scalar-relativistic r2SCAN run on an isolated pair of neutral Ga and W atoms, lowest electronic state found, spin-unrestricted finished: N_α − N_β at R = 0.35 Å = 1, N_α − N_β at R = 0.4 Å = 1, N_α − N_β at R = 0.45 Å = 1, N_α − N_β at R = 0.5 Å = 1, N_α − N_β at R = 0.6 Å = 1, N_α − N_β at R = 0.7 Å = 1
LAK on r2SCAN geometries run on a-InGaZnO (In:Ga:Zn = 2:1:2), In atom (bonded to 5 O; 2.93 Å from the defect) at an O vacancy (charge 0; the missing O was bonded to 1 In, 1 Ga and 2 Zn; nearest metals Zn at 1.6 Å, Ga at 1.8 Å, Zn at 1.8 Å, In at 2.9 Å and Zn at 3.4 Å) (remark: such values missed their lab check, which had only other elements; a learned potential made the glass) finished: ¹¹⁵In quadrupolar coupling constant C_Q = 265 MHz